DFT results

NbSiSe in P4/nmm, no. 129 by OFR2 -> DOS within ~0.2 eV of EF 0.417 states/eV per atom
(11-20) Y2SnC surface in R-3m, no. 166, 5.4 Å slab by r2SCAN+D3(BJ) -> work function φ 2.69 eV
(010) ordered PbS0.6Te0.4 surface in R-3m, no. 166, 8.7 Å slab by HISS -> E_vac − E_CBM 3.30 eV
YZr4O9 in P1 by DFT-HSE06 (remark: doubtful: the average over energy may be far from the value at the Fermi level itself, and can even change the other way) -> DOS within ~0.4 eV of EF 0.182 states/eV per atom
Sc2ZrAl5 in I4/mmm, no. 139 by mBEEF (remark: doubtful: it includes the strain energy of another functional's geometry) -> formation enthalpy -0.48 eV/atom
(11-20) Zr6AlO surface in R-3, no. 148, 12.5 Å slab by DFT-HSE06 -> work function φ 3.62 eV
Rh2CuAl8 in C2/m, (010) surface, 6.8 Å film by DFT-PBEsol -> work function φ 4.43 eV
NaTl3Cu4Te2O12 in C2/m, no. 12 by PBE0 (remark: not the ground state) -> calculated widest band gap in the vicinity of the Fermi level 3.580 eV, calculated highest occupied to lowest unoccupied eigenvalue gap 3.580 eV, largest local magnetic moment (spin contribution) 0.742 μB
(110) RbCrCl3 surface in C2/c, no. 15, 12.0 Å slab by vdW-DF2 (remark: not the ground state) -> E_vac − E_CBM 3.34 eV
rock-salt PbTe in Fm-3m, Sn substituting for Te, 1 in 16 by optB88-vdW -> total magnetization of the cell 0.005 μB, largest local magnetic moment (spin contribution) 0.001 μB
Ga6AlAs6Sb in R3m, neutral Ga-on-As antisite (site 1 of 6), 42-atom cell, from the pure elements by DFT (LDA) (remark: doubtful: it includes the strain energy of another functional's geometry) -> formation energy 1.66 eV
L12 TaCo3 in Pm-3m, Mo substituting for Ta, 1 in 8 by DFT-HSE06 -> DOS within ~0.4 eV of EF 0.433 states/eV per atom
Fe7Pt6 in R-3m, no. 166 by BEEF-vdW (remark: doubtful: it includes the strain energy of another functional's geometry) -> formation enthalpy -0.11 eV/atom
(100) SrScSn surface in P4/nmm, no. 129, 11.9 Å slab by MS1 -> work function φ 3.21 eV
(110) TiVAl2 surface in P4/mmm, no. 123, 5.8 Å slab by DFT (LDA) -> DOS within ~0.2 eV of EF 0.808 states/eV per atom, spin polarization near EF -23.83 %, largest local magnetic moment (spin contribution) 1.080 μB
HfCoSi in Pnma, no. 62, bismuth dopant on a cobalt site, substitution level 1/8 by DFT-PBEsol -> DOS within ~0.4 eV of EF 0.609 states/eV per atom